Simulation summary

When TlAgS (P4/nmm, tetragonal) is calculated with rev-vdW-DF2, the electron effective mass m* is 0.16 mₑ.
We ran TASK on CaMg2Se3 (P-3m1, trigonal) and found that its electron effective mass m* is 0.47 mₑ.
When Sn2ZnCdTe4 (P3m1, trigonal) ((1,1) superlattice) is calculated with optPBE-vdW, the electron effective mass m* is 0.33 mₑ.
When SrCaVO3 (P2/c, monoclinic) ((2,2) superlattice) is calculated with r²SCAN (remark: not the ground state; doubtful), the electron effective mass m* is 0.58 mₑ.
We ran EV93 on Ag2AlGaS4 (I-4, tetragonal) ((1,1) superlattice) and found that its electron effective mass m* is 0.25 mₑ.
When Al2SbAs (P-421m, tetragonal) ((2,2) superlattice) is calculated with r²SCAN+D4, the electron effective mass m* is 0.26 mₑ.
We ran GGA-PBEsol on Mg3Cd3SeSTe4 (Cm, monoclinic) ((1,1) superlattice) and found that its electron effective mass m* is 0.12 mₑ.
We ran GGA-PBEsol on Al2Si2SbP (Pc, monoclinic) ((2,2) superlattice) and found that its electron effective mass m* is 0.35 mₑ.
We ran GGA-PBEsol on HfGeO4 (I41/amd, tetragonal) and found that its electron effective mass m* is 0.45 mₑ.
When CsLuTe2 (R-3m) is calculated with HSE, the electron effective mass m* is 0.41 mₑ.
When Na2Cu2BrClI2 (P3m1, trigonal) ((1,1) superlattice) is calculated with r²SCAN, the electron effective mass m* is 0.26 mₑ.
We ran GGA-PBEsol on delafossite CuAlO2 (R-3m, rhombohedral) and found that its electron effective mass m* is 0.69 mₑ.
We ran r²SCAN on AgAuAl2S4 (P3m1, trigonal) ((3,3) superlattice) and found that its electron effective mass m* is 0.50 mₑ.
We ran GGA-PBEsol on Zn2Cd2SeTe3 (R3m, rhombohedral) ((2,2) superlattice) and found that its electron effective mass m* is 0.06 mₑ.
We ran SCAN+rVV10 on Sr3MgSe2S2 (P4mm) (4 + 4 superlattice) (remark: doubtful: the result may have an error that comes from the set-up or the analysis) and found that its electron effective mass m* is 0.45 mₑ.
When TiO2 (I41/amd, tetragonal) is calculated with GGA-PBEsol, the electron effective mass m* is 0.92 mₑ. In experiments on TiO2 (anatase, I41/amd), the electron mass is 1 m_e (approximate).
We ran r²SCAN+rVV10 on PbTlSeBr (R3m, rhombohedral) and found that its electron effective mass m* is 0.46 mₑ.
When KGdSe2 (R-3m) is calculated with r²SCAN, the electron effective mass m* is 0.50 mₑ.
We ran DFT-LDA on Sr2Ag2Bi2Se3S3 (P-1) (2 + 2 superlattice) and found that its electron effective mass m* is 0.26 mₑ.
We ran GGA-PBEsol on Hg2ZnCdS4 (Pm) (2 + 2 superlattice) (remark: doubtful: the gap is so narrow that the bands may be inverted) and found that its electron effective mass m* is 0.05 mₑ.
We ran optPBE-vdW on BeCd2SSe2 (Imm2) and found that its electron effective mass m* is 0.14 mₑ.
When Zn4S2SeTe (P-4m2) is calculated with GLLB-SC, the electron effective mass m* is 0.15 mₑ.
When NbSeSH (P3m1, trigonal) ((3,3) superlattice) is calculated with rVV10, the electron effective mass m* is 0.93 mₑ.
When Pb2Sn4S4TeSe (Cm, monoclinic) ((2,2) superlattice) is calculated with r²SCAN, the electron effective mass m* is 0.52 mₑ.
We ran GGA-PBEsol on cristobalite-type GeO2 (P41212, tetragonal) and found that its electron effective mass m* is 0.45 mₑ.
We ran mBJ on CdSiP2 (I-42d, tetragonal) and found that its electron effective mass m* is 0.38 mₑ.
When TiS2 (I-42d) is calculated with GLLB-SC, the electron effective mass m* is 1.33 mₑ. In the lab, TiS2 (C6 (CdI2 type), P-3m1) shows an electron mass of 1.5 m_e (9e+20 carriers per cm³, 298 K, n-type, slightly Ti-rich).
We ran HSE on SiGeO4 (I-4, tetragonal) ((1,1) superlattice) and found that its electron effective mass m* is 0.53 mₑ.
When Sc2InAlN4 (Pm, monoclinic) is calculated with GGA-PBEsol, the electron effective mass m* is 0.25 mₑ.
We ran GGA-PBEsol on Cs2TeSeS4 (P1, triclinic) and found that its electron effective mass m* is 0.88 mₑ.
We ran BLYP on SrAsH (R3m, rhombohedral) and found that its electron effective mass m* is 0.41 mₑ.
We ran r²SCAN+D4 on Mg3ZnSeSTe2 (Pm, monoclinic) ((2,2) superlattice) and found that its electron effective mass m* is 0.24 mₑ.